formula  system  functional  remark  initial-state In 1s binding-energy shift (relative to its element's mean in the defect-free film) [eV]  initial-state In 1s binding-energy shift (relative to the same atom without the defect) [eV]
amorphous phase of InGaZnO4 (270 K/ps quench)  In atom (bonded to 5 O; 3.66 Å from the defect) at an O vacancy (charge 0; the missing O was bonded to 3 In and 1 Ga; nearest metals In at 1.5 Å, In at 2.1 Å, In at 2.4 Å, Ga at 2.8 Å and In at 3.7 Å)  r²SCAN  not checked against measurements; a learned potential made the glass; with the core hole its sign may differ  -0.27  -0.07